DFT results

substrate-free Hf0.5Zr0.5O2 film 6 cation layers thick, cut parallel to the (001) plane of the antipolar Pbca crystal, indexed on a 10.0 × 5.2 × 5.1 Å cell, Hf and Zr in alternate planes, bare, doped with 1 Ti for Hf per 53 Å² cell, dopants in the second cation layer by one-shot HSE06 on r2SCAN+rVV10 orbitals and geometries (remark: the same calculation in r2SCAN+rVV10 missed its lab check; includes a lasting rearrangement of the host) => E_seg (vs. middle of the film, negative = favorable) -0.250 eV per Ti
polar o-phase (Pca21) ZrO2 (010) film with 6 layers of metal ions and vacuum on both sides, polar axis c, 2×1 cell, bare, doped with 1 Ti for Zr per 54 Å² cell, dopants in the second cation layer by one-shot HSE06 on r2SCAN+rVV10 orbitals and geometries (remark: the same calculation in r2SCAN+rVV10 missed its lab check) => E_seg (vs. middle of the film, negative = favorable) -0.431 eV per Ti